Compound; Space group; Functional; Formation energy from the elements [eV/atom]; experiment
TiSi2O5; P1; r²SCAN+U; -3.0; -
hexagonal Sc₂Zr₄Be₆Si₃B₃; P-62m; DFT-r2SCAN; -0.6; -
monoclinic NiN₂O₂F₄; C2/m; r²SCAN+rVV10; -1.1; -
monoclinic Na₂SnRuO₆; P2₁/c; DFT-r2SCAN; -1.5; -
orthorhombic Ga₂SiO₃; Pnma; DFT-r2SCAN; -2.0; -
cubic TiPdSb; F-43m; r²SCAN+rVV10; -0.6; -
monoclinic LaCu₃Sb₂; P2₁/m; r²SCAN+rVV10; -0.5; -
orthorhombic Cr₃Ni₃Pd; Imm2; DFT-r2SCAN; 0.0; -
Cd6GaCr16GeAsS31; Cm; DFT-r2SCAN; -1.0; -
orthorhombic Mn₂AlGe₂; Cmmm; DFT-r2SCAN; -0.1; -
hexagonal Ti₁₁CrGa₆; P-62m; DFT-r2SCAN; -0.4; -
cubic Hf₃N₄; Fd-3m; DFT-r2SCAN; -1.9; -
wurtzite MgSe; P6₃mc; DFT-r2SCAN; -1.5; MgSe (phase not stated): formation enthalpy -272.9 kJ/mol
orthorhombic Mg₂HfAs; Pmm2; r²SCAN+rVV10; -0.5; -
triclinic AgGa₂As; P1; r²SCAN+rVV10; -0.2; -
orthorhombic Sr₅VSb₄; Cmc2₁; DFT-r2SCAN; -1.0; -